First-principles data

- reaction Mo(N(CH3)2)4(g) → Mo(s) + 2 HN(CH3)2(g) + 2 CH3NCH2(g): RPBE//rev-vdW-DF2 (remark: this method missed its lab check, putting depositions too far uphill) electronic reaction energy 0.09 eV, reaction free energy with each gas at 1 bar (200 °C) -2.31 eV, reaction free energy with each gas at 1 bar (300 °C) -2.78 eV, reaction free energy with each gas at 1 bar (400 °C) -3.24 eV
- the reaction Ru(CH2CHCHCH2)(CO)3(g) + 11 O3(g) → Ru(s) + 4 CO2(g) + 3 CO(g) + 11 O2(g) + 3 H2O(g): RPBE//rev-vdW-DF2 (remark: this method missed its lab check, putting depositions too far uphill) electronic reaction energy -36.80 eV, reaction free energy with each gas at 1 bar (200 °C) -42.92 eV, reaction free energy with each gas at 1 bar (300 °C) -44.20 eV, reaction free energy with each gas at 1 bar (400 °C) -45.45 eV